With DFT-PBEsol, we obtain for an atomically thin sheet of SnSSe (fixed MoSSe cell) a density of states within about 0.2 eV of the Fermi energy of 0.621 states/eV per atom.
With DFT-PBE, we obtain for Pd$_{4}$GeTi (P$\bar{6}$m2, No. 187) a density of states within about 0.2 eV of the Fermi energy of 0.731 states/eV per atom.
Calculations on rutile-type IrO$_{2}$ (-1.5% (001) biaxial strain) with LAK yield a density of states within about 0.2 eV of the Fermi energy of 0.459 states/eV per atom.
With PBE+D3(BJ), we obtain for VSnS4 (P-3m1) (+0.5% uniaxial strain along [1-100]) a density of states within about 0.2 eV of the Fermi energy of 0.313 states/eV per atom, a spin polarization near the Fermi level of 90.17 %, a highest spin moment of any atom of 1.093 μ_B, a strain energy per atom of 0.171 meV atom⁻¹ and a σ (uniaxial, tension positive) of 0.577 GPa.